First-principles data

Formula  Symmetry  Case  Functional  Remark  Dissociative adsorption barrier of gas-phase NH$_3$ (MLIP, on MLIP-relaxed structures) [eV]  Energy barrier for NH$_3$(ads) dissociation from a machine learning force field (MLFF), with structures optimised by the same model [eV]  E$_{TS}$ for NH$_3$ dissociation (relaxed and evaluated with an ML potential) [eV]  MLIP energy of adjacent coadsorbed NH$_3$ fragments (MLIP-relaxed structures) [eV]
Y4P3S  I4/mmm  (001) surface  PET-MAD, on structures that it relaxed and DFT didn't  on the YP side of (001), N next to Y, H to P and Y  0.52  1.41  0.517  0.49
Ni$_2$MgLaGe$_2$  #164  (10$\bar{1}$2)-oriented surface  PET-MAD, on structures that it relaxed and DFT didn't  on (10−12), nearest to Ge and La  0.20  1.15  0.20  -0.60